When Ru solute at the Cu Σ5(310)[001] STGB (fcc) (substituted for Cu, areal solute concentration 4.95 atoms/nm²) is calculated with LDA + Landauer transport (remark: the same calculation in r2SCAN missed its lab check on pure metals' clean boundaries; what a magnetic solute adds depends strongly on the functional; the functionals differ on the solute's moment; may not be converged; its magnetic state is unsure), the change in specific resistance relative to the clean grain boundary is 0.477 fΩ m², the resistance-area product is 0.625 fΩ m², the electron reflection coefficient R (mean) is 41.7 % and the specific Landauer conductance (per unit area) is 0.6680 ×10¹⁵ S/m².
When interstitial O at the asymmetric 70° grain boundary (10 -6 -4 1)/(8 -6 -2 -9) in hcp Ru (site ranked 1 of 137 from the most stable by a learned potential, 0.99 solute atoms per nm²) is calculated with LAK + Landauer transport (remark: the same calculation in r2SCAN missed its lab check on pure metals' clean boundaries), the change in specific resistance relative to the clean grain boundary is 0.024 fΩ m², the resistance-area product is 0.789 fΩ m², the mean electron reflectivity seen from the (10 -6 -4 1) grain is 52.6 %, the mean electron reflectivity seen from the (8 -6 -2 -9) grain is 58.3 % and the specific Landauer conductance (per unit area) is 0.7033 ×10¹⁵ S/m².
When Ag solute at the Σ9 (114)[1-10] STGB in bcc Mo (substituted for Mo, areal solute concentration 4.75 atoms/nm²) is calculated with PBEsol + Landauer transport (remark: the same calculation in r2SCAN missed its lab check on pure metals' clean boundaries; may not be converged), the change in specific resistance relative to the clean grain boundary is 0.249 fΩ m², the resistance-area product is 1.09 fΩ m², the electron reflection coefficient R (mean) is 58.0 % and the specific Landauer conductance (per unit area) is 0.5328 ×10¹⁵ S/m².
We ran PBEsol + Landauer transport on Al substituting for Ni at the Σ3 (111)[1-10] symmetric tilt grain boundary in CsCl-type NiAl (3.52 solute atoms per nm²) (remark: the same calculation in r2SCAN missed its lab check on pure metals' clean boundaries; may not be converged) and found that its change in specific resistance relative to the clean grain boundary is 0.217 fΩ m², its resistance-area product is 0.896 fΩ m², its electron reflection coefficient R (mean) is 49.3 % and its specific Landauer conductance (per unit area) is 0.5504 ×10¹⁵ S/m².